DFT results

Calculations on the band of the scissor of NH2 bonded to Si (4 modes per cell) at the reacting site before the step N-H* + MoO2Cl2 → N-MoO2Cl* + HCl on NH2/H-terminated Si(100)-(2×1) (one of each per dimer, all NH2 on the same side of the dimer row) (1.2 nm² cell) with rev-vdW-DF2 (remark: not checked against measurements) yield an IR band intensity per simulation cell (electric field along the surface normal) of 39 km/mol.
With rev-vdW-DF2, we obtain for the band of the Si-H stretch of SiH3 bonded to O (the lower in wavenumber of 2 such; one mode per cell) at the reacting site before the step O-H* + O-SiH3* → (O)2SiH2* + H2 (earlier: SiH3(NiPr2) binds at O-H and loses NiPr2 as HNiPr2) on a-SiO2 (4.1 OH/nm²) (1.5 nm² cell) (remark: not checked against measurements; one small patch, and a learned potential made the glass) an IR band intensity per simulation cell (electric field along the surface normal) of 8.3 km/mol.